DFT results

| Formula | Case | Functional | Remark | Result |
|---|---|---|---|---|
| freestanding (110)-oriented cubic Fm-3m ZrO2 thin film with a thickness of 12 cation layers | bare surfaces, constrained to its original symmetry | r²SCAN+rVV10 | not checked against measurements; keeps its phase only while its symmetry is held | average bond length d_avg in cation layer 1 from the surface (mean of both sides of the slab) 2.117 angstrom; average bond length d_avg in cation layer 2 from the surface (mean of both sides of the slab) 2.192 angstrom; average bond length d_avg in cation layer 3 from the surface (mean of both sides of the slab) 2.195 angstrom; average bond length d_avg in cation layer 4 from the surface (mean of both sides of the slab) 2.200 angstrom; average bond length d_avg in cation layer 5 from the surface (mean of both sides of the slab) 2.199 angstrom; average bond length d_avg in cation layer 6 from the surface (mean of both sides of the slab) 2.200 angstrom |
| free-standing (001) slab of monoclinic (P21/c) HfO2 with 6 cation layers | each surface carrying 2 added HF per 26 Å² | r²SCAN+rVV10 | not checked against measurements; sensitive to the arrangement of H | ⟨d_bond⟩ in cation layer 1 from the higher-E_vac face 2.103 angstrom; ⟨d_bond⟩ in cation layer 2 from the higher-E_vac face 2.126 angstrom; ⟨d_bond⟩ in cation layer 3 from the higher-E_vac face 2.125 angstrom; ⟨d_bond⟩ in cation layer 4 from the higher-E_vac face 2.125 angstrom; ⟨d_bond⟩ in cation layer 5 from the higher-E_vac face 2.126 angstrom; ⟨d_bond⟩ in cation layer 6 from the higher-E_vac face 2.102 angstrom |